r2SCAN run on hcp Ru(10-12) with a flat, clean surface, cut with its top layer 0.53 Å above the next, primitive surface cell (remark: not checked against measurements) finished: electron band-switching probability on reflection = 0.53